DFT results

MnFeSe<sub>2</sub> (11-20) (#164) (5.7 Å thick) was studied in DFT (PBE), where its near-Fermi-level density of states (DOS, window half-width ≈ 0.2 eV) equals 0.871 states/eV per atom, its spin polarization ratio near the Fermi energy equals -15.26 % and its max. atomic spin moment m<sub>s</sub> equals 3.772 μB.